Computed values

GGA-PBEsol predicts that In2Ga2AlP5 (R3m) (remark: doubtful) has a direction-averaged optical dielectric constant of 10.51, an average κ_L at 300 K of 29.04 W/mK, a κ_lat ⊥ c at 300 K of 33.21 W/mK, a c-axis component of the lattice thermal conductivity tensor at 300 K of 20.70 W/mK, a Tr(κ_L)/3 at 300 K with zero isotopic mass variance of 29.49 W/mK and an isotropically averaged refractive index n(λ → ∞) of 3.241.
rev-vdW-DF2+U gives PdAgO2 (Pmna) a cell volume per atom of 13.6 Å3/atom.
DFT-LDA gives InGa7Se6S2 (P3m1) a reciprocal of the direction-averaged inverse hole effective mass of 0.247 mₑ.
GGA-PBEsol predicts that Cu6SnWSe4S4 (Imm2) has a formation energy from the elements of -0.35 eV per atom.
r2SCAN meta-GGA predicts that GaAl2P3 (P3m1) (at 4 GPa) has an a-axis lattice constant of 3.813 Å, a cell parameter along the c axis of 9.337 Å, a mass density of 3.060 g/cm3, a mean nearest-neighbor separation of 2.334 Å, a minimum first-shell distance around P of 2.333 Å and a first-shell P bond distance (max.) of 2.340 Å.
GGA-PBEsol predicts that Ga6P4AsSb (P3m1) (remark: doubtful) has a c-axis component of the lattice thermal conductivity tensor at 300 K of 8.729 W/mK.
PET-OMat-S (machine-learned potential) gives MgCd2O3 (P-3m1) (-1.5% biaxial strain in the (0001) plane) a cell volume per atom of 12.1 Å3/atom.
r2SCAN meta-GGA predicts that Rb2PdHg2Cl8 (C2/m) has an ε_s of 7.6.
HSE06 hybrid DFT gives Sn5GeSi4C2 (Cm) (-2% biaxial strain in the (001) plane) a computed energy gap of 0.00 eV.
GGA-PBEsol predicts that Cd4TeS3 (P-43m) has a maximum phonon frequency at Γ (simulation cell) of 263.8 cm^-1 and a mixing energy relative to CdTe and CdS in the F-43m structure of 30.81 meV per atom.
r2SCAN meta-GGA predicts that antiperovskite Er3InN has a net spin moment of 1.68 Bohr magnetons per atom.
r2SCAN+rVV10 predicts that Hf3Se4Te2 (P-3m1) has a D(E) averaged from about 0.2 eV below to about 0.2 eV above E_F of 0.126 states/eV per atom.